Calculated properties

monoclinic HfO2 (P21/c), In on Hf's site next to Mg on Hf's site, in its lowest form at each charge; HSE (remark: the pair may not be bound; not checked against measurements); ΔEf (q = -3, EF = E_VBM) at a hydrostatic volume change ΔV/V0 = -1.5% 144 meV; ΔEf (q = -3, EF = E_VBM) at a hydrostatic volume change ΔV/V0 = +1.5% -105 meV; formation energy at -2% (001) biaxial strain relative to the unstrained crystal, charge state -3, Fermi level at the valence band maximum 349 meV; formation energy at +2% (001) biaxial strain relative to the unstrained crystal, charge state -3, Fermi level at the valence band maximum -288 meV; formation energy relative to the unstrained crystal at -1% strain under [100] uniaxial stress, charge -3, Fermi energy at the valence band edge 149 meV; formation energy relative to the unstrained crystal at +1% strain under [100] uniaxial stress, charge -3, Fermi energy at the valence band edge -148 meV
alpha-alumina (R-3c), Ca atom occupying an Al lattice site next to a N atom occupying an O lattice site, ground-state structure at each charge state q; HSE (remark: the supercell may bias an open shell's anisotropy; not checked against measurements); ΔEf (q = -1, EF = E_VBM) at a hydrostatic volume change ΔV/V0 = -1.5% 366 meV; ΔEf (q = -1, EF = E_VBM) at a hydrostatic volume change ΔV/V0 = +1.5% -360 meV; formation energy at -2% (001) biaxial strain relative to the unstrained crystal, charge state -1, Fermi level at the valence band maximum 844 meV; formation energy at +2% (001) biaxial strain relative to the unstrained crystal, charge state -1, Fermi level at the valence band maximum -1046 meV; strain-induced shift in formation energy for the lowest-energy defect orientation, uniaxial stress along [100], -1% strain, q = -1, EF = E_VBM 143 meV; strain-induced shift in formation energy for the lowest-energy defect orientation, uniaxial stress along [100], +1% strain, q = -1, EF = E_VBM -189 meV
wurtzite AlN (P63mc), Li on Al's site next to Mg on Al's site, in its lowest form at each charge; HSE (remark: the pair may not be bound; not checked against measurements); ΔEf (q = -2, EF = E_VBM) at a hydrostatic volume change ΔV/V0 = -1.5% 170 meV; ΔEf (q = -2, EF = E_VBM) at a hydrostatic volume change ΔV/V0 = +1.5% -180 meV; formation energy at -2% (001) biaxial strain relative to the unstrained crystal, charge state -2, Fermi level at the valence band maximum 850 meV; formation energy at +2% (001) biaxial strain relative to the unstrained crystal, charge state -2, Fermi level at the valence band maximum -940 meV; strain-induced shift in formation energy for the lowest-energy defect orientation, uniaxial stress along [100], -1% strain, q = -2, EF = E_VBM 162 meV; strain-induced shift in formation energy for the lowest-energy defect orientation, uniaxial stress along [100], +1% strain, q = -2, EF = E_VBM -171 meV